Simulation summary

Within PBE, Pb2SeTe (space group R-3m) is found to have an average volume per atom of 33.0 Å^3/atom.